DFT results

SiO₂(101) (α-cristobalite, single SiOH: 4.9 nm⁻²), N atom (in H3N2Ni; bonded to 2 H, N and Ni) of the adsorbed product of the step O-Ni(acac)* + N2H4 → O-Ni(NHNH2)* + Hacac (earlier: Ni(acac)2 binds at O-H and loses acac as Hacac), 0.61 nm⁻² coverage; PBEsol ΔSCF on r²SCAN+rVV10 geometries (remark: not checked against measurements; the product may have lower forms); core-level N 1s binding-energy shift (relative to N bonded to 2 H and N in gaseous N2H4) 2.01 eV